strontium ruthenium oxide (Sr3RuO6) (C2/m) (under uniaxial strain of -0.5% in the [100] direction) was studied in r²SCAN, where its magnetic moment equals 0.20 Bohr magnetons per atom. Cu3 Ge2 O6 Zn1 (P4mm) was studied in HSE06 (remark: doubtful), where its magnetic moment equals 0.25 Bohr magnetons per atom. strontium iridium oxide (Sr3IrO6) (Fm-3m) (lattice fixed to that of Ba3IrO6) was studied in HSE06, where its magnetic moment equals 0.30 Bohr magnetons per atom. Within GGA-PBEsol, C1 Gd2 N2 O2 (P-3m1) (lattice fixed to that of Ho2CN2O2) is found to have a magnetic moment of 2.00 Bohr magnetons per atom.